Computed values

At the r2SCAN on HSE06 geometries level, V_Zn in Ga1 In1 O4 Zn1 (P2/m) (Ga and Zn ordered in rows, charge +1, spin 1/2, about C1 symmetry, nucleus: In with 6 O at 2.15 to 2.25 Å, 3.97 Å from the atom with the most spin) (remark: the state is in doubt) shows an indium-115 quadrupole coupling constant eQV_zz/h of 162 MHz and a N↑ − N↓ in the atom's Voronoi cell of 0.000 electrons.
At the r2SCAN on HSE06 geometries level, Mn_In in bixbyite In₂O₃ (Ia3̄) (charge 0, spin 2, on the In site with 6 O at a mean 2.19 Å, about C2 symmetry, nucleus: In with 6 O at 2.16 to 2.24 Å, 3.75 Å from the atom with the most spin, mean of 2 alike) shows an indium-115 quadrupole coupling constant eQV_zz/h of 149 MHz and a N↑ − N↓ in the atom's Voronoi cell of 0.003 electrons.
At the PBEsol on HSE06 geometries level, V_Zn-In_Zn in wurtzite ZnO (charge +1, spin 1, about Cs symmetry, nucleus: In with 4 O at 1.99 to 2.14 Å, part of the defect, 4.57 Å from the atom with the most spin) (remark: the sign means little, as η is near 1) shows an indium-115 quadrupole coupling constant eQV_zz/h of 213 MHz.